Computed values

## copper in Fm-3m, in tension along [100], other stresses relaxed
DFT-r2SCAN results
remark: past the first instability in r2SCAN
spacing of the Cu-Cu neighbours stretched most by the load at 10% strain in tension: 2.618 Å
spacing of the Cu-Cu neighbours stretched most by the load at 12.5% strain in tension: 2.644 Å
spacing of the Cu-Cu neighbours stretched most by the load at 15% strain in tension: 2.673 Å
spacing of the Cu-Cu neighbours stretched most by the load at 17.5% strain in tension: 2.704 Å
spacing of the Cu-Cu neighbours stretched most by the load at 20% strain in tension: 2.734 Å
spacing of the Cu-Cu neighbours stretched most by the load at 22.5% strain in tension: 2.766 Å